{"compound": "rhombohedral K₄BeBi₂", "space_group": "R-3m", "method": "DFT-r2SCAN", "formation energy [eV per atom]": -0.40}
{"compound": "hexagonal ZrNi₂Cd₃", "space_group": "P6/mmm", "method": "DFT (LDA)", "formation energy [eV per atom]": 0.06}